Computed values

Crystal & Space group & System & Functional & Remark & Result & experiment \\
\hline
HgPbTe2 & R3m, No. 160 & freestanding sheet, 2 ML & PW91 & - & conduction-band effective mass 0.07 mₑ & - \\
ZnCdMgO3 & C2/m, No. 12 & - & MACE-MPA-0 (machine-learned potential) & - & incompressibility 140 GPa & - \\
Pt4NiY & Cmmm, No. 65 & - & GGA-PBEsol & - & D_calc 15.36 g cm⁻³; nearest-neighbor distance averaged over all atoms 2.621 Å; lattice constant a 5.335 Å; lattice constant b 8.662 Å; unit-cell edge length c 4.343 Å; mean bond length at the Ni site for 6-fold coordination 2.554 Å & - \\
Mo3Ta3N4 & P4mm, No. 99 & oxygen-on-nitrogen substitution (site 4 of 4), 12.5% O doping & GGA-PBE & - & DOS within ~0.4 eV of EF 0.345 states/eV per atom & - \\
AlGaNP & P3m1, No. 156 & biaxially strained by -1% in the ordered crystal's own (0001) plane & HSE & - & calculated energy gap between occupied and unoccupied states 0.114 eV & - \\
InAlTi6N2 & P4/mmm, No. 123 & - & optB88-vdW & doubtful: it includes the strain energy of another functional's geometry & energy of mixing ΔE_mix (reference states: Ti3AlN and Ti3InN, both in space group Pm-3m) -0.048 meV atom⁻¹ & - \\
ZnNiLaSi & Cmmm, No. 65 & - & GGA-PBE & - & incompressibility 90 GPa & - \\
Sc2Pb2Se5 & P-3m1, No. 164 & chlorine-on-selenium substitution (next to 3 Sc), on 1 of 20 sublattice sites & LDA & doubtful & total spin magnetic moment of the cell 0.000 μ_B; maximum local spin moment 0.000 μ_B & - \\
NiCo3Si8 & C2/m, No. 12 & neutral cobalt vacancy (site 2 of 2), 36 atoms per supercell & LDA & - & DOS within ~0.4 eV of EF 0.251 states/eV per atom & - \\
SnSi5C6 & P3m1 & neutral Si-on-Sn antisite, 48-atom cell & HSEsol & - & calculated max. energy gap near EF 1.980 eV; calculated energy gap between occupied and unoccupied states 1.980 eV & - \\
ZnPt6Li & P4/mmm, No. 123 & neutral boron interstitial, 32 atoms per supercell & GGA-PBEsol & - & DOS within ~0.4 eV of EF 0.693 states/eV per atom & - \\
PdMnGe(10-10) & P-62m, No. 189 & 16.0 Å thick film & GGA-PBE & - & net magnetic moment μ 1.13 μB/atom & - \\
Ba2N & R-3m & (11-20) surface, 3.9 Å film & LDA & doubtful & work function 0.43 eV & - \\
Hf3SSe4Te & P3m1 & Sb substituting for Te, 1 in 4 & PET-OMat-S (machine-learned potential) & doubtful: it includes the strain energy of another functional's geometry & ΔE_sub 1.32 eV & - \\
In2Ga3Sb5 & R3m, No. 160 & neutral antimony vacancy (site 1 of 5), 30-atom cell, chemical potentials of the pure elements & GGA-PBE & doubtful: it includes the strain energy of another functional's geometry & formation energy 0.98 eV & - \\
Al3AsSb2(010) & Imm2, No. 44 & 19.0 Å thick film & GGA-PBEsol & - & electron affinity (EA) 4.35 eV & - \\
Mo3Mn2O8 & P63mc, No. 186 & copper-on-manganese substitution (3-fold site), on 1 of 4 sublattice sites & GGA-PBE & not the ground state; doubtful: this method may have relaxed the cell to another structure than the given one & DOS within ~0.4 eV of EF 0.275 states/eV per atom; spin polarization ratio near the Fermi energy 42.70 %; total spin magnetic moment of the cell 14 μ_B; maximum local spin moment 4.270 μ_B & - \\
Sc2GaPO7 & Cm & - & LDA & - & harmonic average of the effective mass of holes over crystal directions 2.610 mₑ & - \\
Sn2Ge5Si & R3m & Bi substituting for Sn (next to 4 Ge), 12.5% Bi & r²SCAN & - & DOS within ~0.4 eV of EF 0.114 states/eV per atom & - \\
Al3GaAs3Sb & Cm, No. 8 & - & LDA & - & incompressibility 70 GPa & - \\
NbTiO4 & - & slab model of the (100) surface, film thickness ca. 10 Å, Miller indices {110} in the underlying tetragonal lattice, Se substitution at the outermost O positions & RPBE & - & DOS within ~0.2 eV of EF 0.478 states/eV per atom; spin polarization ratio near the Fermi energy 21.33 %; maximum local spin moment 0.517 μ_B & - \\
Au2O3 & Fdd2 & (010) surface, 12.8 Å film & GGA-PBE & - & VBM depth below vacuum 6.54 eV & - \\
R8 germanium(11-20) & R-3, No. 148 & film thickness: 12.5 Å, termination: H & PET-OMAD-S (machine-learned potential) & - & excess energy per unit surface area vs. the bulk and free H2 molecules 0.443 J/m2 & - \\
zinc-blende AlAs & F-43m & (110) surface, 6.0 Å film & HSEsol & - & calculated band gap 0.96 eV & bulk AlAs (F-43m): band gap = 2.17 eV (298 K) \\